Computed values

wurtzite AlN (P63mc), Cl migration by the interstitial mechanism, path: the lowest for long-range travel, charge +1 | r²SCAN (remark: not checked against measurements) | lowest principal value of the saddle's elastic dipole less the ground state's orientation average (positive if it expands the crystal): -10.2 eV | middle principal value of the saddle's elastic dipole less the ground state's orientation average (positive if it expands the crystal): 4.7 eV | highest principal value of the saddle's elastic dipole less the ground state's orientation average (positive if it expands the crystal): 14.7 eV
m-ZrO2, diffusion of interstitial Pd, path: the lowest for long-range travel within one plane, charge 0 | r²SCAN (remark: not checked against measurements) | lowest principal value of the saddle's elastic dipole less the ground state's orientation average (positive if it expands the crystal): 2.3 eV | middle principal value of the saddle's elastic dipole less the ground state's orientation average (positive if it expands the crystal): 14.7 eV | highest principal value of the saddle's elastic dipole less the ground state's orientation average (positive if it expands the crystal): 23.6 eV
rutile SnO2 (P42/mnm), Ti migration by the vacancy mechanism, path: the lowest for long-range travel along one line, on Sn's site, paired with a vacancy of Sn, charge -4 | HSE06 (remark: not checked against measurements) | lowest principal value of the saddle's elastic dipole less the ground state's orientation average (positive if it expands the crystal): -10.5 eV | middle principal value of the saddle's elastic dipole less the ground state's orientation average (positive if it expands the crystal): -2.5 eV | highest principal value of the saddle's elastic dipole less the ground state's orientation average (positive if it expands the crystal): 17.2 eV
wurtzite ZnO, Ca–vacancy pair moving on the Zn sublattice, path: the lowest for long-range travel within one plane, charge -2 | HSE06 (remark: a rival form or path lies close; not checked against measurements) | lowest principal value of the saddle's elastic dipole less the ground state's orientation average (positive if it expands the crystal): -2.7 eV | middle principal value of the saddle's elastic dipole less the ground state's orientation average (positive if it expands the crystal): -0.7 eV | highest principal value of the saddle's elastic dipole less the ground state's orientation average (positive if it expands the crystal): 9.0 eV
4H-SiC (P63mc), diffusion of interstitial Mo, path: the lowest for long-range travel within one plane, charge +1 | HSE06 (remark: a rival form or path lies close; the supercell may bias an open shell's anisotropy; not checked against measurements) | lowest principal value of the saddle's elastic dipole less the ground state's orientation average (positive if it expands the crystal): -3.3 eV | middle principal value of the saddle's elastic dipole less the ground state's orientation average (positive if it expands the crystal): 8.0 eV | highest principal value of the saddle's elastic dipole less the ground state's orientation average (positive if it expands the crystal): 16.4 eV
α-Al2O3 (R-3c), diffusion of interstitial In, path: the lowest for long-range travel, charge +3 | HSE06 (remark: not checked against measurements) | lowest principal value of the saddle's elastic dipole less the ground state's orientation average (positive if it expands the crystal): -11.8 eV | middle principal value of the saddle's elastic dipole less the ground state's orientation average (positive if it expands the crystal): 0.7 eV | highest principal value of the saddle's elastic dipole less the ground state's orientation average (positive if it expands the crystal): 40.3 eV
beta-Si3N4 (P63/m), Ge migration by the interstitial mechanism, path: the lowest for long-range travel along one line, charge 0 | r²SCAN (remark: not checked against measurements) | lowest principal value of the saddle's elastic dipole less the ground state's orientation average (positive if it expands the crystal): -1.7 eV | middle principal value of the saddle's elastic dipole less the ground state's orientation average (positive if it expands the crystal): 0.2 eV | highest principal value of the saddle's elastic dipole less the ground state's orientation average (positive if it expands the crystal): 0.2 eV
rock-salt TiC (Fm-3m), N migration by the interstitial mechanism, path: the lowest for long-range travel | RPBE (remark: a rival form or path lies close; not checked against measurements) | lowest principal value of the saddle's elastic dipole less the ground state's orientation average (positive if it expands the crystal): -5.4 eV | middle principal value of the saddle's elastic dipole less the ground state's orientation average (positive if it expands the crystal): 3.9 eV | highest principal value of the saddle's elastic dipole less the ground state's orientation average (positive if it expands the crystal): 10.0 eV
Cu (Fm-3m), diffusion of interstitial F, path: the lowest for long-range travel | PBEsol (remark: this method missed its lab check) | lowest principal value of the saddle's elastic dipole less the ground state's orientation average (positive if it expands the crystal): -4.4 eV | middle principal value of the saddle's elastic dipole less the ground state's orientation average (positive if it expands the crystal): 2.2 eV | highest principal value of the saddle's elastic dipole less the ground state's orientation average (positive if it expands the crystal): 2.2 eV
hcp Ru, Ge–vacancy pair moving on the Ru sublattice, path: the lowest for long-range travel | RPBE (remark: a rival form or path lies close; the same calculation in PBEsol missed its lab check) | lowest principal value of the saddle's elastic dipole less the ground state's orientation average (positive if it expands the crystal): -1.2 eV | middle principal value of the saddle's elastic dipole less the ground state's orientation average (positive if it expands the crystal): 2.4 eV | highest principal value of the saddle's elastic dipole less the ground state's orientation average (positive if it expands the crystal): 11.2 eV
rock-salt TiN (Fm-3m), Nb–vacancy pair moving on the Ti sublattice, path: the lowest for long-range travel | RPBE (remark: not checked against measurements) | lowest principal value of the saddle's elastic dipole less the ground state's orientation average (positive if it expands the crystal): 1.9 eV | middle principal value of the saddle's elastic dipole less the ground state's orientation average (positive if it expands the crystal): 5.1 eV | highest principal value of the saddle's elastic dipole less the ground state's orientation average (positive if it expands the crystal): 28.1 eV
m-HfO2, diffusion of interstitial Mg, path: the lowest for long-range travel within one plane, charge +2 | HSE06 (remark: a rival form or path lies close; not checked against measurements) | lowest principal value of the saddle's elastic dipole less the ground state's orientation average (positive if it expands the crystal): 7.9 eV | middle principal value of the saddle's elastic dipole less the ground state's orientation average (positive if it expands the crystal): 16.2 eV | highest principal value of the saddle's elastic dipole less the ground state's orientation average (positive if it expands the crystal): 21.2 eV
zinc-blende GaP (F-43m), Ge migration by the vacancy mechanism, path: the lowest for long-range travel, on Ga's site, paired with a vacancy of Ga, charge -2 | HSE06 (remark: not checked against measurements) | lowest principal value of the saddle's elastic dipole less the ground state's orientation average (positive if it expands the crystal): -4.4 eV | middle principal value of the saddle's elastic dipole less the ground state's orientation average (positive if it expands the crystal): -1.9 eV | highest principal value of the saddle's elastic dipole less the ground state's orientation average (positive if it expands the crystal): 5.8 eV
beta-Ga2O3, diffusion of interstitial C, path: the lowest for long-range travel along one line, charge 0 | HSE06 (remark: not checked against measurements) | lowest principal value of the saddle's elastic dipole less the ground state's orientation average (positive if it expands the crystal): -11.7 eV | middle principal value of the saddle's elastic dipole less the ground state's orientation average (positive if it expands the crystal): 8.8 eV | highest principal value of the saddle's elastic dipole less the ground state's orientation average (positive if it expands the crystal): 12.4 eV
bixbyite In2O3 (Ia-3), diffusion of interstitial Cl, path: the lowest for long-range travel, charge +1 | PBEsol (remark: a rival form or path lies close; not checked against measurements) | lowest principal value of the saddle's elastic dipole less the ground state's orientation average (positive if it expands the crystal): -4.3 eV | middle principal value of the saddle's elastic dipole less the ground state's orientation average (positive if it expands the crystal): -1.7 eV | highest principal value of the saddle's elastic dipole less the ground state's orientation average (positive if it expands the crystal): 7.3 eV
fcc Rh, Pt–vacancy pair moving on the Rh sublattice, path: the lowest for long-range travel | r²SCAN (remark: a rival form or path lies close; the same calculation in PBEsol missed its lab check) | lowest principal value of the saddle's elastic dipole less the ground state's orientation average (positive if it expands the crystal): -0.7 eV | middle principal value of the saddle's elastic dipole less the ground state's orientation average (positive if it expands the crystal): 2.7 eV | highest principal value of the saddle's elastic dipole less the ground state's orientation average (positive if it expands the crystal): 13.8 eV
MnP-type NiSi (Pnma), Au migration by the vacancy mechanism, path: the lowest for long-range travel along one line, on Ni's site, paired with a vacancy of Ni | r²SCAN (remark: a rival form or path lies close; not checked against measurements) | lowest principal value of the saddle's elastic dipole less the ground state's orientation average (positive if it expands the crystal): -0.1 eV | middle principal value of the saddle's elastic dipole less the ground state's orientation average (positive if it expands the crystal): 3.4 eV | highest principal value of the saddle's elastic dipole less the ground state's orientation average (positive if it expands the crystal): 6.3 eV
cubic Y2O3, diffusion of interstitial Ga, path: the lowest for long-range travel, charge +1 | HSE06 (remark: a rival form or path lies close; not checked against measurements) | lowest principal value of the saddle's elastic dipole less the ground state's orientation average (positive if it expands the crystal): 2.5 eV | middle principal value of the saddle's elastic dipole less the ground state's orientation average (positive if it expands the crystal): 4.4 eV | highest principal value of the saddle's elastic dipole less the ground state's orientation average (positive if it expands the crystal): 8.6 eV
wurtzite GaN, diffusion of interstitial O, path: the lowest for long-range travel within one plane, charge 0 | PBEsol (remark: a rival form or path lies close; not checked against measurements) | lowest principal value of the saddle's elastic dipole less the ground state's orientation average (positive if it expands the crystal): -9.3 eV | middle principal value of the saddle's elastic dipole less the ground state's orientation average (positive if it expands the crystal): 2.0 eV | highest principal value of the saddle's elastic dipole less the ground state's orientation average (positive if it expands the crystal): 6.5 eV
cuprite Cu2O, diffusion of interstitial Li, path: the lowest for long-range travel, charge +1 | DD-r2SCAN (remark: not checked against measurements) | lowest principal value of the saddle's elastic dipole less the ground state's orientation average (positive if it expands the crystal): 0.3 eV | middle principal value of the saddle's elastic dipole less the ground state's orientation average (positive if it expands the crystal): 1.3 eV | highest principal value of the saddle's elastic dipole less the ground state's orientation average (positive if it expands the crystal): 3.0 eV
alpha-quartz SiO2, diffusion of interstitial Al, path: the lowest for long-range travel along one line, charge +3 | PBEsol (remark: a rival form or path lies close; not checked against measurements) | lowest principal value of the saddle's elastic dipole less the ground state's orientation average (positive if it expands the crystal): -5.1 eV | middle principal value of the saddle's elastic dipole less the ground state's orientation average (positive if it expands the crystal): -0.3 eV | highest principal value of the saddle's elastic dipole less the ground state's orientation average (positive if it expands the crystal): 2.1 eV
cubic diamond (C), diffusion of interstitial Al, path: the lowest for long-range travel, charge +1 | DD-r2SCAN (remark: the same calculation in r2SCAN missed its lab check) | lowest principal value of the saddle's elastic dipole less the ground state's orientation average (positive if it expands the crystal): -29.1 eV | middle principal value of the saddle's elastic dipole less the ground state's orientation average (positive if it expands the crystal): 2.9 eV | highest principal value of the saddle's elastic dipole less the ground state's orientation average (positive if it expands the crystal): 37.1 eV
ordered Hf0.5Zr0.5O2 (Pc), diffusion of interstitial Mg, an ordered alloy, path: the lowest for long-range travel along one line, charge +2 | r²SCAN (remark: a rival form or path lies close; not checked against measurements) | lowest principal value of the saddle's elastic dipole less the ground state's orientation average (positive if it expands the crystal): -13.4 eV | middle principal value of the saddle's elastic dipole less the ground state's orientation average (positive if it expands the crystal): -1.7 eV | highest principal value of the saddle's elastic dipole less the ground state's orientation average (positive if it expands the crystal): 8.2 eV
Ta (Im-3m), Ru–vacancy pair moving on the Ta sublattice, path: the lowest for long-range travel | PBEsol (remark: this method missed its lab check) | lowest principal value of the saddle's elastic dipole less the ground state's orientation average (positive if it expands the crystal): 0.7 eV | middle principal value of the saddle's elastic dipole less the ground state's orientation average (positive if it expands the crystal): 2.8 eV | highest principal value of the saddle's elastic dipole less the ground state's orientation average (positive if it expands the crystal): 2.8 eV
rock-salt MgO, diffusion of interstitial H, path: the lowest for long-range travel, charge -1 | PBEsol (remark: not checked against measurements) | lowest principal value of the saddle's elastic dipole less the ground state's orientation average (positive if it expands the crystal): -6.8 eV | middle principal value of the saddle's elastic dipole less the ground state's orientation average (positive if it expands the crystal): 3.9 eV | highest principal value of the saddle's elastic dipole less the ground state's orientation average (positive if it expands the crystal): 12.5 eV
zinc-blende Si0.5Ge0.5, diffusion of interstitial H, an ordered alloy, path: the lowest for long-range travel, charge -1 | PBEsol (remark: not checked against measurements) | lowest principal value of the saddle's elastic dipole less the ground state's orientation average (positive if it expands the crystal): -4.8 eV | middle principal value of the saddle's elastic dipole less the ground state's orientation average (positive if it expands the crystal): 2.7 eV | highest principal value of the saddle's elastic dipole less the ground state's orientation average (positive if it expands the crystal): 2.7 eV
alpha-quartz GeO2 (P3121), N migration by the vacancy mechanism, path: the lowest for long-range travel, on O's site, paired with a vacancy of O, charge -1 | PBEsol (remark: a rival form or path lies close; depends on the cell's size; not checked against measurements) | lowest principal value of the saddle's elastic dipole less the ground state's orientation average (positive if it expands the crystal): -3.7 eV | middle principal value of the saddle's elastic dipole less the ground state's orientation average (positive if it expands the crystal): 3.8 eV | highest principal value of the saddle's elastic dipole less the ground state's orientation average (positive if it expands the crystal): 9.4 eV
CaF2 (Fm-3m), O migration by the vacancy mechanism, path: the lowest for long-range travel, on F's site, paired with a vacancy of F, charge 0 | r²SCAN (remark: not checked against measurements) | lowest principal value of the saddle's elastic dipole less the ground state's orientation average (positive if it expands the crystal): -4.6 eV | middle principal value of the saddle's elastic dipole less the ground state's orientation average (positive if it expands the crystal): 0.9 eV | highest principal value of the saddle's elastic dipole less the ground state's orientation average (positive if it expands the crystal): 4.7 eV
zinc-blende AlAs (F-43m), diffusion of interstitial H, path: the lowest for long-range travel, charge +1 | r²SCAN (remark: not checked against measurements) | lowest principal value of the saddle's elastic dipole less the ground state's orientation average (positive if it expands the crystal): -6.5 eV | middle principal value of the saddle's elastic dipole less the ground state's orientation average (positive if it expands the crystal): -1.7 eV | highest principal value of the saddle's elastic dipole less the ground state's orientation average (positive if it expands the crystal): -1.5 eV
diamond cubic Si, diffusion of interstitial Co, path: the lowest for long-range travel, charge 0 | DD-r2SCAN (remark: a rival form or path lies close; the same calculation in r2SCAN missed its lab check) | lowest principal value of the saddle's elastic dipole less the ground state's orientation average (positive if it expands the crystal): 1.8 eV | middle principal value of the saddle's elastic dipole less the ground state's orientation average (positive if it expands the crystal): 2.6 eV | highest principal value of the saddle's elastic dipole less the ground state's orientation average (positive if it expands the crystal): 4.2 eV
anatase TiO2 (I41/amd), Cl migration by the interstitial mechanism, path: the lowest for long-range travel within one plane, charge +1 | HSE06 (remark: a rival form or path lies close; a loosely converged saddle; not checked against measurements) | lowest principal value of the saddle's elastic dipole less the ground state's orientation average (positive if it expands the crystal): -9.0 eV | middle principal value of the saddle's elastic dipole less the ground state's orientation average (positive if it expands the crystal): 6.1 eV | highest principal value of the saddle's elastic dipole less the ground state's orientation average (positive if it expands the crystal): 16.3 eV
hcp Co (P63/mmc), Si migration by the vacancy mechanism, path: the lowest for long-range travel within one plane, on Co's site, paired with a vacancy of Co | PBEsol (remark: a rival form or path lies close; the same calculation in RPBE missed its lab check) | lowest principal value of the saddle's elastic dipole less the ground state's orientation average (positive if it expands the crystal): -0.8 eV | middle principal value of the saddle's elastic dipole less the ground state's orientation average (positive if it expands the crystal): 1.2 eV | highest principal value of the saddle's elastic dipole less the ground state's orientation average (positive if it expands the crystal): 5.6 eV